Simulation summary

Crystal, System, Method, Quadrupole coupling eQVzz/h of ⁶⁹Ga [MHz], Net spin on the atom (in its Voronoi cell) [electrons]
GaN, "Mn atom occupying a Ga lattice site neighboring a N monovacancy, charge +1, spin 2, about Cs symmetry, nucleus: Ga with 3 N at 1.93 to 1.95 Å, 3.26 Å from the atom with the most spin, mean of 2 alike", r2SCAN on HSE06 geometries, 40.0, 0.029